{"compound": "monoclinic Y2Ge2O7", "space_group": "C2/m", "method": "r2SCAN", "mass density [g/cm³]": 4.659, "average distance from each atom to its closest neighbor [Å]": 1.838, "a-axis lattice constant [Å]": 7.004, "length of lattice vector b [Å]": 9.138, "lattice parameter c [Å]": 4.956, "β (conventional cell) [°]": 102.1}
{"compound": "Sr2CaMgO4", "space_group": "Cmmm", "method": "r2SCAN", "mass density [g/cm³]": 4.270, "average distance from each atom to its closest neighbor [Å]": 2.328, "a-axis lattice constant [Å]": 6.942, "length of lattice vector b [Å]": 9.725, "lattice parameter c [Å]": 3.498, "average distance between Ca and its 6 nearest neighbours [Å]": 2.516}
{"compound": "K4Pt2S2TeSe", "space_group": "Cm", "method": "PBEsol", "mass density [g/cm³]": 5.140, "average distance from each atom to its closest neighbor [Å]": 2.748, "a-axis lattice constant [Å]": 8.196, "length of lattice vector b [Å]": 9.738, "lattice parameter c [Å]": 7.441, "β (conventional cell) [°]": 117.2}
{"compound": "tetragonal Al3PdCo2", "space_group": "P4/mmm", "method": "r2SCAN", "mass density [g/cm³]": 6.887, "average distance from each atom to its closest neighbor [Å]": 2.490, "a-axis lattice constant [Å]": 2.807, "lattice parameter c [Å]": 9.340, "average Pd-site bond length (8 nearest neighbors) [Å]": 2.662}
{"compound": "monoclinic TiPbO3", "space_group": "C2/m", "measured": "TiPbO3 (tetragonal, P4mm): density = 7.94 g/cm³ (calculated from crystal structure)", "method": "HSE06", "mass density [g/cm³]": 7.061, "average distance from each atom to its closest neighbor [Å]": 1.942, "a-axis lattice constant [Å]": 10.08, "length of lattice vector b [Å]": 3.807, "lattice parameter c [Å]": 7.512, "β (conventional cell) [°]": 98.45}
{"compound": "Na2ScInCl6", "space_group": "R3", "method": "r2SCAN", "mass density [g/cm³]": 2.569, "average distance from each atom to its closest neighbor [Å]": 2.607, "a-axis lattice constant [Å]": 6.982, "lattice parameter c [Å]": 19.22, "average first-shell bond length around the Cl site [Å]": 2.732}
{"compound": "In5AlP4Bi2", "space_group": "P3m1", "method": "r2SCAN", "mass density [g/cm³]": 5.533, "average distance from each atom to its closest neighbor [Å]": 2.591, "a-axis lattice constant [Å]": 4.298, "lattice parameter c [Å]": 21.44, "average Bi-site bond length (4 nearest neighbors) [Å]": 2.826}
{"compound": "pyrite-type OsSe2", "measured": "a = 5.93 Å (C2 (pyrite type))", "method": "r2SCAN", "mass density [g/cm³]": 10.81, "average distance from each atom to its closest neighbor [Å]": 2.486, "a-axis lattice constant [Å]": 5.980, "average distance between Os and its 6 nearest neighbours [Å]": 2.486}
{"compound": "monoclinic Ag2BaSiTeS2Se", "space_group": "Cm", "method": "r2SCAN", "mass density [g/cm³]": 5.173, "average distance from each atom to its closest neighbor [Å]": 2.473, "a-axis lattice constant [Å]": 8.357, "length of lattice vector b [Å]": 9.693, "lattice parameter c [Å]": 6.574, "β (conventional cell) [°]": 128.2}
{"compound": "MgNiZn", "space_group": "Imma", "method": "r2SCAN", "mass density [g/cm³]": 5.806, "average distance from each atom to its closest neighbor [Å]": 2.564, "a-axis lattice constant [Å]": 4.920, "length of lattice vector b [Å]": 5.084, "lattice parameter c [Å]": 6.786, "average Ni-site bond length (12 nearest neighbors) [Å]": 2.677}
{"compound": "orthorhombic SrBa3H4N4", "space_group": "Imm2", "method": "r2SCAN", "mass density [g/cm³]": 4.438, "average distance from each atom to its closest neighbor [Å]": 1.531, "a-axis lattice constant [Å]": 5.519, "length of lattice vector b [Å]": 11.62, "lattice parameter c [Å]": 6.533, "average distance between Sr and its 10 nearest neighbours [Å]": 2.845}
{"compound": "CuAl3", "space_group": "Pm-3n", "method": "r2SCAN", "mass density [g/cm³]": 4.045, "average distance from each atom to its closest neighbor [Å]": 2.529, "a-axis lattice constant [Å]": 4.913, "average Cu-site bond length (12 nearest neighbors) [Å]": 2.747}
{"compound": "CsCl-type CoTi", "system": "+2% biaxial strain in the (110) plane", "method": "r2SCAN", "mass density [g/cm³]": 6.488, "average distance from each atom to its closest neighbor [Å]": 2.580, "shortest Ti–neighbor distance in the first coordination shell [Å]": 2.580, "distance from Ti to its farthest first-shell neighbor [Å]": 2.638, "lattice strain perpendicular to the (110) planes [%]": -1.410}
{"compound": "tetragonal Au3Co", "space_group": "P4/mmm", "method": "r2SCAN", "remark": "not the ground state", "mass density [g/cm³]": 16.70, "average distance from each atom to its closest neighbor [Å]": 2.739, "a-axis lattice constant [Å]": 2.869, "lattice parameter c [Å]": 7.850, "average Co-site bond length (12 nearest neighbors) [Å]": 2.754}
{"compound": "B3 MgTe", "system": "+2.4% uniaxial strain along [110]", "measured": "unstrained MgTe (wurtzite, P63mc): density = 3.85 g/cm³", "method": "r2SCAN", "mass density [g/cm³]": 3.715, "average distance from each atom to its closest neighbor [Å]": 2.799, "shortest Te–neighbor distance in the first coordination shell [Å]": 2.799, "distance from Te to its farthest first-shell neighbor [Å]": 2.811, "average lateral strain [%]": -0.816}
{"compound": "monoclinic Sr2SbAs5", "space_group": "Cm", "method": "r2SCAN", "mass density [g/cm³]": 5.105, "average distance from each atom to its closest neighbor [Å]": 2.651, "a-axis lattice constant [Å]": 12.16, "length of lattice vector b [Å]": 8.025, "lattice parameter c [Å]": 4.866, "β (conventional cell) [°]": 113.0}
{"compound": "ZrTi2N3", "space_group": "P-6m2", "method": "r2SCAN", "mass density [g/cm³]": 6.121, "average distance from each atom to its closest neighbor [Å]": 2.167, "a-axis lattice constant [Å]": 3.020, "lattice parameter c [Å]": 15.73, "average Ti-site bond length (6 nearest neighbors) [Å]": 2.153}
{"compound": "monoclinic Au2MgSiSSe3", "space_group": "Cm", "method": "r2SCAN", "mass density [g/cm³]": 6.239, "average distance from each atom to its closest neighbor [Å]": 2.311, "a-axis lattice constant [Å]": 8.198, "length of lattice vector b [Å]": 8.027, "lattice parameter c [Å]": 7.012, "β (conventional cell) [°]": 124.4}
{"compound": "rhombohedral Li3PS3", "space_group": "R3m", "method": "HSE06", "mass density [g/cm³]": 1.927, "average distance from each atom to its closest neighbor [Å]": 2.265, "a-axis lattice constant [Å]": 10.20, "lattice parameter c [Å]": 4.246, "average Li-site bond length (14 nearest neighbors) [Å]": 3.217}
{"compound": "ScGeNO2", "space_group": "Imma", "method": "r2SCAN", "mass density [g/cm³]": 5.405, "average distance from each atom to its closest neighbor [Å]": 1.955, "a-axis lattice constant [Å]": 5.203, "length of lattice vector b [Å]": 7.365, "lattice parameter c [Å]": 5.246, "average Sc-site bond length (11 nearest neighbors) [Å]": 2.591}
{"compound": "zincblende InN", "system": "-2.4% biaxial strain in the (001) plane", "measured": "unstrained InN (cubic, F-43m): density = 6.97 g/cm³ (X-ray)", "method": "r2SCAN", "mass density [g/cm³]": 6.952, "average distance from each atom to its closest neighbor [Å]": 2.155, "shortest N–neighbor distance in the first coordination shell [Å]": 2.155, "distance from N to its farthest first-shell neighbor [Å]": 2.155, "lattice strain perpendicular to the (001) planes [%]": 3.100}
{"compound": "Y2AsBi", "space_group": "P4/nmm", "method": "r2SCAN", "mass density [g/cm³]": 5.947, "average distance from each atom to its closest neighbor [Å]": 2.828, "a-axis lattice constant [Å]": 5.041, "lattice parameter c [Å]": 10.15, "average As-site bond length (5 nearest neighbors) [Å]": 2.749}
{"compound": "monoclinic Ga2AlW6C3", "space_group": "Cm", "method": "r2SCAN", "mass density [g/cm³]": 13.89, "average distance from each atom to its closest neighbor [Å]": 2.290, "β (conventional cell) [°]": 103.7, "average distance between Ga and its 12 nearest neighbours [Å]": 2.846, "average distance between Al and its 12 nearest neighbours [Å]": 2.848}
{"compound": "orthorhombic TiZn2O4", "space_group": "Pbam", "measured": "TiZn2O4 (spinel, Fd-3m): density = 5.32 g/cm³ (X-ray density)", "method": "r2SCAN", "mass density [g/cm³]": 5.391, "average distance from each atom to its closest neighbor [Å]": 1.920, "a-axis lattice constant [Å]": 5.177, "length of lattice vector b [Å]": 9.326, "lattice parameter c [Å]": 3.096, "average Ti-site bond length (6 nearest neighbors) [Å]": 1.986}